[RPBE] chalcopyrite MgSiP2 (No. 122) (remark: −0.33 eV on another face): adsorption energy of H by RPBE = 0.22 eV
[r2SCAN+U+rVV10] NiMgLa2O6(01-12) slab (No. 148), against: InP (remark: a learned potential puts a cut that couldn't be used 0.49 J/m² lower): semilocal ionisation energy = 5.10 eV, semilocal electron affinity = 3.43 eV, barrier for electrons from InP without a hybrid = 0.89 eV, barrier for holes from InP without a hybrid = -0.28 eV, limiting barrier from InP without a hybrid = -0.28 eV